Simulation summary

Formula, Case, Method, Remark, Broken backbonds per supercell
"HF-exposed a-HfO2 (initially 6.7 OH/nm²), HF uptake 0.8 nm⁻²", 1.20 nm² slab cell, r2SCAN+rVV10, "a rebuilt layer, which a real surface needn't reach; one patch of a glass that a learned potential made", 1
"initially bare Si(100), with buckled dimers (p(2×2)), after adsorbing 5.1 HBr per nm²", 1.18 nm² cell, r2SCAN+rVV10, "a rebuilt layer, which a real surface needn't reach", 2
"RuAl (110) surface, bare before adsorption, with 12.0 × 10¹⁴ O atoms/cm² adsorbed", 1.00 nm² slab cell, r2SCAN+rVV10, "a rebuilt layer, which a real surface needn't reach; r2SCAN+rVV10's magnetism here may be an artefact; this coverage is unstable against its neighbours, or a lower structure was missed", 32
"restructured amorphous Al2O3 bearing OH groups, of which 1.8 per nm² have been replaced with chlorine", 1.11 nm² slab cell, r2SCAN+rVV10, "a rebuilt layer, which a real surface needn't reach; one patch of a glass that a learned potential made", 9
"initially bare TiN(100), after adsorbing 11.2 O per nm²", 0.71 nm² cell, r2SCAN+rVV10, "a rebuilt layer, which a real surface needn't reach; the slab may be too thin", 20
"HF adsorbed on clean Ge(100)-p(2×2) with tilted dimers, 1.6 molecules nm⁻²", 1.28 nm² slab cell, r2SCAN+rVV10, -, 0.0
initially unpassivated aluminum (111) surface with oxygen adsorbed to an areal density of 7.3 atoms/nm², 0.83 nm² slab cell, r2SCAN+rVV10, -, 0.0
initially clean rutile TiO2(110) with 1.7 O atoms per nm² each replaced by 2 Cl atoms, 1.15 nm² slab cell, r2SCAN+rVV10, "a rebuilt layer, which a real surface needn't reach; sensitive to the slab's thickness", 2